DFT results

| Crystal | Space group | Functional | Remark | net magnetization [Bohr magnetons per atom] |
|---|---|---|---|---|
| GeSi3 | #122 | HSE06+D3 | - | 0.00 |
| BaCuO2 | P42/mmc | r2SCANh | - | 0.00 |
| Ti2FeH2 | #139 | r²SCAN | - | 0.00 |
| KCu6O8 | #47 | r²SCAN | the magnetic order is undecided | 0.00 |
| Ca4Ni13 | #166 | r²SCAN | the magnetic order is undecided | 0.00 |
| Sr2Ca2Cu(PO4)3 | #82 | r²SCAN | - | 0.00 |
| BHS | #160 | r2SCAN+rVV10 | - | 0.00 |
| Sc23SnSe24S24 | P1 | r²SCAN | - | 0.00 |
| SiB3N4 | R-3m | r²SCAN | - | 0.00 |
| Mg7PtV16O48 | #2 | r²SCAN | - | 0.00 |
| RbBa7Lu4Bi4O24 | #215 | r²SCAN | - | 0.00 |
| SrC2-II | - | r²SCAN | - | 0.00 |
| In31NbSe32 | R3m | r2SCAN+rVV10 | the magnetic order is undecided | 0.03 |
| BeCN2 | #57 | r²SCAN | - | 0.00 |
| AgCuU2V2O12 | #14 | r²SCAN | - | 0.00 |
| BeSi2CN2 | #119 | HSE | - | 0.00 |
| NaLiTa4Te3 | #63 | r²SCAN | - | 0.00 |
| Ba2Ge2Te | I-42d | r2SCAN+rVV10 | - | 0.00 |
| Y2SiO4S | #57 | r²SCAN | - | 0.00 |
| CuBe2AlS4 | #82 | r²SCAN | - | 0.00 |
| TiSnBO3N | P3 | r²SCAN | - | 0.00 |
| Ti2Co3Ni3 | #194 | r²SCAN | - | 0.36 |
| Tb3AsSe3 | #214 | r2SCAN+rVV10 | 4f moments left out | 0.00 |
| AsTe3 | #150 | r2SCAN+rVV10 | - | 0.00 |
| Al2TiO5 | #55 | r²SCAN | - | 0.00 |
| W2Pt2C | #164 | r²SCAN | - | 0.00 |
| Lu3Cu5In2O10 | C2/m | r²SCAN | - | 0.00 |
| Fe10BeZn | #123 | r²SCAN | - | 2.16 |
| MoIn32Sn15Te16 | #81 | r2SCAN+rVV10 | - | 0.00 |
| YOsIr | #38 | r²SCAN | - | 0.00 |
| BaAg2Au3 | #191 | LDA | - | 0.00 |
| CsTa8Si2Te8 | #21 | r²SCAN | - | 0.00 |